Formula & Case & Functional & Remark & NQCC C_Q for ¹⁷O [MHz] \\
\hline
amorphous InGaZnO4 & O atom (bonded to 1 In, 1 Ga and 1 Zn; to 1 In, 1 Ga and 2 Zn without the defect; 2.42 Å from the defect) at an O vacancy holding one H (charge +1; as H on metal; the missing O was bonded to 3 In and 1 Ga; nearest metals In at 2.2 Å, Ga at 2.3 Å, In at 2.3 Å, In at 2.7 Å and Ga at 3.6 Å) & HSE06 on r2SCAN geometries & such values missed their lab check; a learned potential made the glass & 5.51 \\